Computed values

A15 V3Ge, -1.5% strain applied along the [001] axis by WC -> electronic DOS in a window of about ±0.2 eV centered on the Fermi energy 1.468 states/eV per atom